Computed values

Formula; Space group; Functional; Result
Al₂Ba₃Ge₄; C2/m; DFT-r2SCAN; "R at λ = 450 nm 40 %; R at λ = 550 nm 43 %; R at λ = 633 nm 45 %; R at λ = 650 nm 45 %"
CuBaSbSe₃; Pbam; r2SCAN+rVV10; "conduction-band effective mass along c 0.29 m_0; me*[010] 0.42 m_0; effective mass of electrons along the crystallographic a axis 1.2 m_0"
InTlCl₄; I4₁/amd; r2SCAN+SOC; "SOC-induced valence-band spin splitting 0.00 meV; k-linear spin-splitting coefficient of the valence band 0.00 eV Å; CB spin splitting 0.00 meV; k-linear conduction-band spin-splitting coefficient 0.00 eV Å"
Rh₂TiMg₂; Cmmm; DFT-r2SCAN; "magnitude of the Ti quadrupole coupling constant 7.00 MHz; highest-frequency Ti NQR line 1.49 MHz; Vzz(Rh) -2.89 ×10²¹ V/m²; asymmetry parameter η of the Rh EFG tensor 0.29"